First-principles data

[PBE] Pd2GeSi (space group Pmn21): V/N = 15.8 Å³ per atom
[PET-MAD-S 1.6+D3(BJ) (machine-learned potential)] monoclinic GaScYN3 (space group Cm): V/N = 11.8 Å³ per atom